Br5CsNiRb (Imm2, orthorhombic); r2SCAN meta-GGA; magnetic moment 0.12 μB per atom
FeHf2In (P4/mmm, tetragonal); SG4; lowest optical phonon at the zone centre (negative if imaginary) 55.39 cm⁻¹
Al2SnS (I-42d); SevenNet-0 (machine-learned potential); volume 23.9 Å³ per atom
As2CrS4 (P-1, triclinic); HSE06 hybrid DFT; magnetic moment 0.00 μB per atom
Cu12FeIn3 (P4/mmm, tetragonal); HSE06 hybrid DFT (remark: doubtful: the run may have ended in a false, metastable or unconverged electronic or spin state); magnetic moment 0.18 μB per atom
2H-LiTaS2 (P63/mmc); r2SCAN meta-GGA; volume 15.6 Å³ per atom
Ag7Au (C2/m); r2SCAN meta-GGA; calculated band gap 0.00 eV
La5Sb6Sc (C2/m, monoclinic); optB88-vdW; density of states within about 0.4 eV of the Fermi level 0.200 states/eV per atom
F6GaNiTl (P312, trigonal); r2SCAN meta-GGA; formation energy -2.49 eV per atom
HfNi5Sc4 (P4/mmm, tetragonal); MACE-MPA-0 (machine-learned potential); elastic constant C44 41.20 GPa; Poisson's ratio (Hill average) 0.317; longitudinal speed of sound in a polycrystal 5.038 km/s; transverse speed of sound in a polycrystal 2.610 km/s; elastic Debye temperature 344.3 K
Zn2GaPN4 (I-4); DFT (PBEsol); static dielectric constant 10.3
Ge7Se4SnTe4 (Pm, monoclinic); rev-vdW-DF2 (remark: doubtful: the gap is so narrow that the bands may be inverted); hole mass (harmonic mean over directions) 0.314 m_e
HfMo2Si4Ti (Pmm2, orthorhombic); DFT (PBEsol); formation energy -0.42 eV per atom
As2Ca4ClI (R-3m, rhombohedral), R-3m site ordering, fraction of unlike pairs = 20%; DFT (PBEsol); volume 28.4 Å³ per atom
Lu2Pd6Sc3Y (Immm, orthorhombic), uniaxial strain ∥ [001]: -0.5%; HISS; density of states within about 0.4 eV of the Fermi level 0.473 states/eV per atom
Mn7CuO8 (P4/mmm), on the lattice of Mg7CuO8; HISS; magnetic moment 2.14 μB per atom